Simulation summary

As2BaCa (P-6m2), Si incorporated on the As sublattice (SiAs), 1/16 substitution by DFT-PBEsol (remark: doubtful: the moment doesn't fit the electron count, so bands are partly filled on this k-mesh) => total magnetic moment per cell 0.889 μ_B, maximum spin magnetic moment on a single atom 0.156 μ_B
CrKSeTe (R3m), neutral interstitial H atom (H_i), simulation box of 28 atoms by DFT-PBEsol => total magnetic moment per cell 20 μ_B, maximum spin magnetic moment on a single atom 2.999 μ_B
GeLa2MgO6 (R-3), neutral La vacancy (VLa), simulation box of 30 atoms by SCAN+rVV10 => total magnetic moment per cell 3 μ_B, maximum spin magnetic moment on a single atom 0.569 μ_B
Fe2MnNZn (P4/mmm), neutral N vacancy (VN), simulation box of 30 atoms by HSE03 => total magnetic moment per cell 54.17 μ_B, maximum spin magnetic moment on a single atom 3.669 μ_B
wolframite-type O4ScTa, K incorporated on the Sc sublattice (KSc), 1/8 substitution by LDA+U => total magnetic moment per cell 2 μ_B, maximum spin magnetic moment on a single atom 0.428 μ_B
D022 Pd3V, Au incorporated on the Pd sublattice (Au_Pd) (site 1 of 2), 1/24 substitution by HSE12s (remark: doubtful) => total magnetic moment per cell 17.79 μ_B
MgS7TeZn7 (P1), neutral Zn vacancy (VZn) (site 6 of 7), simulation box of 32 atoms by DFT (LDA) (remark: doubtful: the moment doesn't fit the electron count, so bands are partly filled on this k-mesh) => total magnetic moment per cell 1.109 μ_B, maximum spin magnetic moment on a single atom 0.408 μ_B
pseudo-hollandite Cr5S8Tl, neutral Cr vacancy (VCr) (site 2 of 3), simulation box of 28 atoms by DFT-PBEsol (remark: not the ground state; doubtful: it relaxed to a cell whose proportions differ from the given one's by over 8%) => total magnetic moment per cell 24 μ_B, maximum spin magnetic moment on a single atom 2.645 μ_B
BC4N4Rb (I41/a), Si incorporated on the B sublattice (SiB), 1/4 substitution by BEEF-vdW => total magnetic moment per cell 1 μ_B, maximum spin magnetic moment on a single atom 0.165 μ_B
NiZnGeO4 (Cmcm), F substituting for O (2-fold site), 1 in 16 by DFT-PBEsol (remark: not the ground state; doubtful: the moment doesn't fit the electron count, so bands are partly filled on this k-mesh) => total magnetic moment per cell 7.156 μ_B, maximum spin magnetic moment on a single atom 1.515 μ_B
BiGaO3 (P21/c), Zn incorporated on the Ga sublattice (ZnGa), 1/8 substitution by SOGGA => total magnetic moment per cell 1 μ_B, maximum spin magnetic moment on a single atom 0.169 μ_B
Ba2CaMoO6 (C2/m), neutral Ba vacancy (VBa), simulation box of 30 atoms by DFT-r2SCAN => total magnetic moment per cell 2 μ_B, maximum spin magnetic moment on a single atom 0.738 μ_B